First-principles data

Task: estimate the DD-PBE0 on HSE06 geometries result for C on Si's site next to interstitial Cu in α-quartz SiO2 in P3221 (charge 0, spin 1/2, about C2 symmetry, nucleus: O with 1 Si at 1.58 Å and 1 Cu at 1.78 Å, 1.78 Å from the atom with the most spin, mean of 2 alike).
Answer: isotropic ¹⁷O hyperfine coupling a -34.2 MHz, axial ¹⁷O hyperfine coupling b (A∥ = a + 2b) -10.2 MHz, quadrupole coupling eQVzz/h of ¹⁷O -3.71 MHz and net spin on the atom (in its Voronoi cell) 0.053 electrons

Task: estimate the HSE result for a germanium vacancy (V_Ge) in rutile GeO2 in P42/mnm (charge 0, spin 1, about Cs symmetry, nucleus: O with 3 Ge at 1.83 to 1.90 Å, 4.49 Å from the atom with the most spin, mean of 2 alike) (remark: a lower, rearranged state exists; the state is in doubt; the ground state is unsure).
Answer: isotropic ¹⁷O hyperfine coupling a -2.43 MHz, axial ¹⁷O hyperfine coupling b (A∥ = a + 2b) -0.76 MHz, quadrupole coupling eQVzz/h of ¹⁷O 7.50 MHz, field-gradient asymmetry η 0.16, net spin on the atom (in its Voronoi cell) 0.008 electrons and net s spin on the atom (in its PAW sphere) 0.001 electrons

Task: estimate the DD-PBE0 on HSE06 geometries result for a silicon–oxygen defect pair (Si_Hf–O_i) in monoclinic HfO2 (charge +1, spin 1/2, about C1 symmetry, nucleus: O with 4 Hf at 2.12 to 2.24 Å, 3.58 Å from the atom with the most spin).
Answer: isotropic ¹⁷O hyperfine coupling a -4.70 MHz, axial ¹⁷O hyperfine coupling b (A∥ = a + 2b) -3.28 MHz, quadrupole coupling eQVzz/h of ¹⁷O -0.74 MHz and net spin on the atom (in its Voronoi cell) 0.018 electrons

Task: estimate the DD-PBE0 on HSE06 geometries result for interstitial copper (Cu_i) in sapphire (Al2O3) (charge 0, spin 1/2, about C1 symmetry, nucleus: O with 3 Al at 1.80 to 1.89 Å and 1 Cu at 2.03 Å, 2.45 Å from the atom with the most spin) (remark: this charge is never the stable one).
Answer: isotropic ¹⁷O hyperfine coupling a -198 MHz, axial ¹⁷O hyperfine coupling b (A∥ = a + 2b) -19.1 MHz and net spin on the atom (in its Voronoi cell) 0.129 electrons

Q: What does HSE give for an oxygen vacancy (V_O) in Hf1 O4 Zr1 in Pc (polar orthorhombic phase, Hf and Zr in alternate (001) planes, charge +1, spin 1/2, on the O site with 1 Hf and 2 Zr at a mean 2.11 Å, about C1 symmetry, nucleus: O with 2 Hf at 2.05 to 2.14 Å and 1 Zr at 2.13 Å, 3.21 Å from the atom with the most spin)?
A: The isotropic ¹⁷O hyperfine coupling a is -10.4 MHz, the axial ¹⁷O hyperfine coupling b (A∥ = a + 2b) is -4.02 MHz, the quadrupole coupling eQVzz/h of ¹⁷O is 1.31 MHz, the field-gradient asymmetry η is 0.66, the net spin on the atom (in its Voronoi cell) is 0.048 electrons and the net s spin on the atom (in its PAW sphere) is 0.001 electrons.

Task: estimate the PBEsol on HSE06 geometries result for an aluminum–vacancy defect pair (Al_Zn–V_Zn) in Ga1 In1 O4 Zn1 in P2/m (Ga and Zn ordered in rows, charge 0, spin 1/2, about C1 symmetry, nucleus: O with 2 Ga at 1.87 to 2.17 Å and 2 Zn at 2.04 Å, 2.49 Å from the atom with the most spin) (remark: this charge is never the stable one).
Answer: isotropic ¹⁷O hyperfine coupling a -5.68 MHz, axial ¹⁷O hyperfine coupling b (A∥ = a + 2b) -19.4 MHz, quadrupole coupling eQVzz/h of ¹⁷O -2.94 MHz and net spin on the atom (in its Voronoi cell) 0.117 electrons

Task: estimate the r2SCAN on HSE06 geometries result for a gallium vacancy (V_Ga) in monoclinic Ga2O3 (charge -1, spin 1, on the Ga site with 4 O at a mean 1.84 Å, about C2h symmetry, nucleus: O with 4 Ga at 1.88 to 2.10 Å, 2.74 Å from the atom with the most spin, mean of 4 alike) (remark: in a test radical the isotropic part was over 25% off the all-electron value).
Answer: isotropic ¹⁷O hyperfine coupling a -2.70 MHz and axial ¹⁷O hyperfine coupling b (A∥ = a + 2b) -2.95 MHz

Q: What does PBEsol on HSE06 geometries give for a vacancy of Mg next to a vacancy of O in MgO in Fm-3m (charge +1, spin 1/2, about C4v symmetry, nucleus: O with 6 Mg at 2.08 to 2.14 Å, 2.95 Å from the atom with the most spin, mean of 4 alike)?
A: The isotropic ¹⁷O hyperfine coupling a is -1.33 MHz, the axial ¹⁷O hyperfine coupling b (A∥ = a + 2b) is -6.47 MHz, the quadrupole coupling eQVzz/h of ¹⁷O is -0.80 MHz and the net spin on the atom (in its Voronoi cell) is 0.040 electrons.

Task: estimate the DD-PBE0 on HSE06 geometries result for an oxygen vacancy (V_O) in O1 Zn1 (charge +1, spin 1/2, about C3v symmetry, nucleus: O with 4 Zn at 1.92 to 2.01 Å, 3.25 Å from the atom with the most spin, mean of 9 alike) (remark: this charge is never the stable one).
Answer: isotropic ¹⁷O hyperfine coupling a -14.4 MHz, axial ¹⁷O hyperfine coupling b (A∥ = a + 2b) -3.71 MHz, quadrupole coupling eQVzz/h of ¹⁷O -0.86 MHz and net spin on the atom (in its Voronoi cell) 0.024 electrons

Q: What does DD-PBE0 on HSE06 geometries give for an yttrium vacancy (V_Y) in cubic Y2O3 in Ia-3 (charge -2, spin 1/2, on the Y site with 6 O at a mean 2.28 Å, about C1 symmetry, nucleus: O with 4 Y at 2.26 to 2.33 Å, 2.79 Å from the atom with the most spin) (remark: this charge is never the stable one)?
A: The isotropic ¹⁷O hyperfine coupling a is -6.20 MHz, the axial ¹⁷O hyperfine coupling b (A∥ = a + 2b) is -6.79 MHz, the quadrupole coupling eQVzz/h of ¹⁷O is -1.23 MHz and the net spin on the atom (in its Voronoi cell) is 0.037 electrons.

Q: What does DD-PBE0 on HSE06 geometries give for an oxygen interstitial (O_i) in baddeleyite (ZrO2) (charge +1, spin 1/2, about C1 symmetry, nucleus: O with 3 Zr at 2.07 to 2.15 Å and 1 O at 2.24 Å, 2.24 Å from the atom with the most spin) (remark: this charge is never the stable one)?
A: The isotropic ¹⁷O hyperfine coupling a is -26.5 MHz, the axial ¹⁷O hyperfine coupling b (A∥ = a + 2b) is -28.5 MHz, the quadrupole coupling eQVzz/h of ¹⁷O is -1.79 MHz and the net spin on the atom (in its Voronoi cell) is 0.169 electrons.

Q: What does DD-PBE0 on HSE06 geometries give for an oxygen divacancy (V_O–V_O) in hafnon (HfSiO4) (charge +1, spin 1/2, about C2v symmetry, nucleus: O with 1 Si at 1.65 Å and 2 Hf at 2.10 to 2.25 Å, 3.81 Å from the atom with the most spin, mean of 2 alike)?
A: The isotropic ¹⁷O hyperfine coupling a is -4.39 MHz, the axial ¹⁷O hyperfine coupling b (A∥ = a + 2b) is -1.52 MHz and the net spin on the atom (in its Voronoi cell) is 0.033 electrons.